Computed values

- VCoSi (Pnma), (001) surface, 6.8 Å film: BLYP workfunction 3.78 eV
- CoNiCuAl2(11-20) surface (P3m1), film thickness 3.9 Å: mBEEF workfunction 4.59 eV
- BaAg4As2(0 0 1) surface (P42/mnm), film thickness 10.7 Å: HSE06 workfunction 3.99 eV
- Ta2WMo2(0 1 0) surface (Fmm2), film thickness 6.8 Å: PBEsol workfunction 4.84 eV
- Mg2Rh6C(1 1 1) surface (Fm-3m), film thickness 13.6 Å: HSE06 workfunction 4.57 eV
- BaAgSn(1 0 0) surface (P4/nmm), film thickness 4.9 Å: r²SCAN+SOC workfunction 2.67 eV
- Ba2AuCu, thin film exposing the (11-20) face, about 9 Å thick, with lithium in place of the outermost gold: r2SCAN workfunction 2.54 eV
- Ni4Cu3Zn(1 0 0) surface (I4/mmm), film thickness 4.0 Å: PBEsol workfunction 4.95 eV